amorphous InGaZnO4, O atom (bonded to 1 In, 1 Ga and 2 Zn; 3.97 Å from the defect) at an O vacancy (charge +2; the missing O was bonded to 2 Ga and 1 Zn; nearest metals Ga at 2.1 Å, Zn at 2.2 Å, Ga at 2.6 Å, Zn at 3.0 Å and In at 3.2 Å) by r²SCAN (remark: not checked against measurements; a learned potential made the glass; without the cell's charged background, about 0.2 eV higher per unit of positive charge; with the core hole its sign may differ) -> O 1s XPS binding energy shift (initial-state approximation) referenced to the mean of all O sites in the defect-free film -0.04 eV, O 1s binding energy shift without final-state effects, relative to the same atom in the absence of the defect 0.05 eV